Computed values

When an orthorhombic Ti$_{5}$TaCo$_{6}$(010) slab (Cmmm, orthorhombic) (film 6.3 angstroms in thickness) is calculated with PBEsol, the density of states within about 0.2 eV of the Fermi level is 0.786 states/eV per atom and the largest spin moment on one atom is 0.000 μB.

When a hexagonal AuZn$_{5}$(10-10) slab (P-62m, hexagonal) (film 16.5 angstroms in thickness) is calculated with HSE06, the density of states within about 0.2 eV of the Fermi level is 0.170 states/eV per atom.